Simulation summary

At the r²SCAN level, Sc3Hf2Cu3 [Immm] shows an average Bader charge of Sc of 1.47 e, an average Bader charge of Hf of 0.04 e and an average Bader charge of Cu of -1.50 e.